Calculated properties

- Ni9Pt2Pd (space group P4/mmm, tetragonal): PW91 total magnetic moment per atom 0.60 μB/atom
- Fe6CoPdNi2 (space group P4mm, tetragonal), +3% strain along [100], no Poisson relaxation: PBEsol total magnetic moment per atom 1.94 μB/atom
- CaCrF4 (space group I4/mcm, tetragonal), FM ordering: r2SCAN total magnetic moment per atom 0.67 μB/atom
- Eu2Rh9B6 (space group P6/mmm): PBE+U total magnetic moment per atom 0.80 μB/atom